Calculated properties

## orthorhombic RuInSrO₅ in No. 19
r²SCAN+rVV10 results
density: 6.33 g/cm³
energy above competing phases: 28 meV/atom
cohesive energy: 5.15 eV/atom

## B8O3S6 in P321, (0001) surface
r²SCAN+rVV10 results
surface energy: 0.1 J/m2